SrYAlS4 (P21/m)
functional: r2SCAN
Y 4d electron count per atom (filled states): 1.7
Al 3p electron count per atom (filled states): 1.7
S 3p electron count per atom (filled states): 4.9
centroid of the occupied S 3p PDOS (E_VBM = 0): -2.16 eV

MgMo3S4 (P-1)
functional: r2SCAN shifted to the HSE06 gap
index of refraction at 589 nm along a principal axis tilted 41° from b: 4.13
refractive index at 589 nm in a direction 40° from the a axis: 4.32
index of refraction at 589 nm for light polarized 47° from the c-axis: 4.74

Hf3Mn3Ge2Si (P-62m)
functional: r2SCAN
perceptual lightness L*: 77
CIE 1976 a* coordinate: -1
CIE b*: 8
CIELAB chroma: 8

AlPSe4 (P222)
functional: r2SCAN+rVV10 shifted to the HSE06 gap
refractive index n_a at 589 nm: 2.48
refractive index for 589 nm light polarised parallel to the b-axis: 2.50
refractive index for 589 nm light polarised parallel to the c-axis: 2.38

Ca3Pt7Al2 (R-3m)
functional: r2SCAN
C11: 236 GPa
C12: 91.3 GPa
C13: 92.1 GPa
C33: 250 GPa
C44: 49.9 GPa
C14: 12.7 GPa

RbBaSbSe4 (P21/m)
functional: r2SCAN+rVV10
mean atoms-in-molecules (AIM) charge on Rb: 0.83 e
mean atoms-in-molecules (AIM) charge on Ba: 1.48 e
mean atoms-in-molecules (AIM) charge on Sb: 1.17 e
mean atoms-in-molecules (AIM) charge on Se: -0.87 e

LaRh2GaAs (P4/nmm)
functional: r2SCAN
rigidity modulus: 41.3 GPa
elastic modulus: 113 GPa
Poisson's ratio ν: 0.36
mass per unit volume: 8.77 g/cc
B: 138 GPa
A_U: 0.31

BaAg2ScSe4 (I222)
functional: r2SCAN+rVV10
density of states at the Fermi level: 0.27 per eV per atom

Co-Cl boracite (Co3B7O13Cl) (R3c)
functional: r2SCAN+U
Co 3d electron count per atom (filled states): 7.2
centroid of the occupied Co 3d PDOS (E_VBM = 0): -2.47 eV
B 2p electron count per atom (filled states): 1.1
centroid of the occupied B 2p PDOS (E_VBM = 0): -5.94 eV
O 2p electron count per atom (filled states): 5.0
centroid of the occupied O 2p PDOS (E_VBM = 0): -3.78 eV

Ba2AgSi3 (Fmmm)
functional: r2SCAN
enthalpy of formation: -0.52 eV/atom

CsZnInAs2 (C2/m)
functional: HSE06
calculated energy gap: 1.15 eV

KCuPO4 (Pbca)
functional: r2SCAN shifted to the HSE06 gap
photon energy hν at the 1 per micron onset of direct absorption: 4.01 eV
calculated optical absorption onset relative to E_g: 0.02 eV
photon energy hν at the 10 per micron onset of direct absorption: 4.08 eV
α_dir(589 nm): 0.00 per μm
limiting efficiency of a 0.5-micrometre-thick solar cell based on the direct absorption spectrum: 0.0 %